Simulation summary

compound, space group, system, functional, remark, vertical absorption energy for exciting an electron from the defect at charge -2 to the conduction band [eV]
ordered Hf0.5Zr0.5O2, Pc, "Ta_Hf–H_i center, spin state with total moment 1 μB for defect charge -1 and 0 μB for defect charge -2, metastable form of the defect at charge -1", HSE06, a lower electronic state was found; such energies were too low in their lab check, 2.09